Task: estimate the GGA-PBE result for NaCl-type InP.
Answer: calculated density 5.693 g/cc, mean distance to the closest neighbouring atom 2.770 Å, lattice parameter a 5.541 Å and mean bond length between the P site and its 6 nearest neighbours 2.770 Å
Measurements on InP (F-43m) find a density of 4.787 g/cm³ (300 K).

Task: estimate the r2SCAN meta-GGA result for ThWB4 (No. 65).
Answer: incompressibility 236 GPa